First-principles data

hexagonal TaN (space group P6̄2m), Cu_{N} by DFT-r2SCAN -> net Bader charge of copper -1.13 e, μ(Cu) 0 μ_B, relaxation volume 11.0 Å^3, d_min(Cu-Ta) 2.23 Å, d_min(Cu-N) 2.85 Å
lone ruthenium atom on platinum (111) carrying 25% of a monolayer of carbon by DFT-PBEsol (remark: the same calculation in r2SCAN+rVV10 missed its lab check on metal adatoms; the added element's arrangement is assumed) -> adatom adsorption energy, E_ads = E(slab+atom) − E(slab) − E(atom) -6.458 eV
TS geometry for migration of atomic oxygen into Pd(111), θ_O = 15.1 nm⁻² (9 atoms/cell), least-bound adatom between its lowest on-surface minimum and its lowest subsurface minimum at depth ≤ 2.15 Å, rest of the adlayer still adsorbed by rev-vdW-DF2 (remark: the highest saddle may be that of a move along the surface; the saddle leads to a state with a displaced host atom) -> maximum host-atom displacement induced by all O atoms in the cell 0.91 Å, lattice distortion energy of the host per cell, induced by all O atoms together 1.02 eV
excess argon atom in a-Ta₃₆Si₁₄N₅₀, in one cell, at the highest saddle of the easiest endless path, with nearby atoms N 2.45, N 2.46, Ta 2.52, N 2.54, N 2.56, Ta 2.58, Ta 2.64, Ta 3.09 Å away, without zero-point energy by PBEsol on rescaled r²SCAN geometries (remark: not checked against measurements; the chain of hops may not join up in DFT; for H in metallic glasses such barriers are mostly above the measured ones; a learned potential made the glass) -> activation energy of permeability per atom relative to Ar gas 7.49 eV
Ge in place of Cu at a Σ5 symmetric tilt grain boundary in FCC Cu (boundary plane (310), tilt axis [001]), 1 Ge atom per 0.20 nm² of GB, loaded normal to the GB at 0 K, lateral dimensions fixed, 40-site bicrystal, minimum width 3.6 Å, GB spacing 12 Å, strain relative to the clean bicrystal length, tension positive by DFT-r2SCAN -> normal stress under 0% tensile strain -2.1 GPa, normal stress under 3% tensile strain 3.4 GPa, normal stress under 6% tensile strain 7.9 GPa, normal stress under 9% tensile strain 11.2 GPa, normal stress under 12% tensile strain 13.3 GPa, normal stress under 13.5% tensile strain 13.8 GPa
the reaction Ru(CH2CHCHCH2)(PhEt)(g) + 13 O2(g) → Ru(s) + 12 CO2(g) + 6 H2(g) + 2 H2O(g), PhEt: ethylbenzene by RPBE//rev-vdW-DF2 (remark: this method missed its lab check, putting depositions too far uphill) -> electronic contribution to the reaction energy -51.78 eV, reaction Gibbs energy at 200 °C with all gaseous species at partial pressures of 1 bar -55.73 eV, reaction Gibbs energy at 300 °C with all gaseous species at partial pressures of 1 bar -56.40 eV, reaction Gibbs energy at 400 °C with all gaseous species at partial pressures of 1 bar -57.10 eV
p(2×2) asymmetric-dimer reconstruction of clean Ge(100), C atom (bonded to 3 H and N; one of 6 alike) of intact adsorbed ZrCp(NMe2)3, coverage = 0.78/nm2 by PBEsol ΔSCF on r²SCAN+rVV10 geometries (remark: not checked against measurements) -> C 1s binding energy shift with respect to C bound to 3 H and one N in gas-phase CpZr(NMe2)3 -0.19 eV
a Si vacancy near the interface of SiO2 on 4H-SiC(1-100), 1.0 Å into the 4H-SiC from interface 1, at a site bonded to 3 C + 1 O by HISS (remark: one site in one model; one charge is only metastable; the defect moves or rebonds away from this site; includes a wider rearrangement of the stack; its rebonding leaves an atom further out short of a bond; not converged with the cell's size; the same calculation in HSE06 missed its lab check) -> -1/-2 trap level above the valence band edge of 4H-SiC 4.21 eV